Task: estimate the r2SCAN molecular dynamics result for the recoil ejection of AlF from the surface of rearranged form of amorphous Al2O3 with F (kick along the outward normal to the group AlF as a whole with ligands that it shared with its neighbours, which has 4 Al-O, 1 Al-F and 1 F-Al bonds to the surface and whose Al lies 2.99 Å below the highest atom, 1.11 nm² cell at 0 K) (remark: not checked against measurements; a learned potential made the glass).
Answer: estimated kinetic energy of outward center-of-mass motion of escaped AlF2 for a recoil of 21.05 eV 2.32 eV and estimated kinetic energy of outward center-of-mass motion of escaped AlF for a recoil of 23.88 eV 4.85 eV